DFT results

Task: estimate the transition-state theory on optB88-vdW//r2SCAN+rVV10 (no better than guessing on published processes) result for the initial uptake of tricarbonyl(trimethylenemethane)ruthenium after the inhibitor acetic acid (100 Pa; a full layer wherever it stays) on clean Ru(0001) surface versus an a-Al2O3 surface with 7.2 OH groups per nm² (precursor partial pressure 10 Pa) (remark: r2SCAN+rVV10 missed its lab check on sticking probabilities; first steps on ideal surfaces, not a film's selectivity; one patch of a glass that a learned potential made; the slab has a lower form; this approach missed its lab check on selectivity; uptake on Al2O3 is rough; uptake on Ru(0001) is rough).
Answer: log10(R_Ru(0001)/R_Al2O3) for uptake at 150 °C -8.6, log10(R_Ru(0001)/R_Al2O3) for uptake at 250 °C -6.8 and log10(R_Ru(0001)/R_Al2O3) for uptake at 350 °C -5.7